* TiCo2Pt (P4/mmm), ε_biax = -2.25% in the (001) plane: DFT-PBEsol (remark: doubtful: the cells may be in different spin or electronic states, so their differences needn't come from the stated change) magnetization M 0.00 μ_B/atom
* PtCoSi (F-43m), at the lattice parameters of PtPdSi: DFT (LDA) magnetization M 0.00 μ_B/atom
* Sr2IrBiO6 (P-1): DFT-PBEsol (remark: not the ground state) magnetization M 0.11 μ_B/atom
* La2Mn2O3S2 (I4/mmm): WC (remark: not the ground state) magnetization M 1.08 μ_B/atom
* Rh10NiPt (I4/mmm): DFT-r2SCAN magnetization M 0.21 μ_B/atom
* CoPt5Fe2 (I4/mmm): DFT-r2SCAN magnetization M 1.36 μ_B/atom
* Mg2CoO3 (P-3m1): DFT-r2SCAN magnetization M 0.50 μ_B/atom
* MnSi4 (Im-3m), at the lattice parameters of MnGe4: PBEsol+SOC magnetization M 0.45 μ_B/atom
* PbCrF6 (R-3m): WC magnetization M 0.25 μ_B/atom
* Ba2OsBiO6 (R-3), [1-100] axis strained by +1.5%, remaining dimensions unchanged: DFT-PBEsol (remark: not the ground state) magnetization M 0.30 μ_B/atom
* Mg2VO3 (C2/m): vdW-DF-cx+U magnetization M 0.00 μ_B/atom
* A-Gd2O3, [1-100]–[0001] shear strain: +1.12%: DD-r²SCANH magnetization M 2.80 μ_B/atom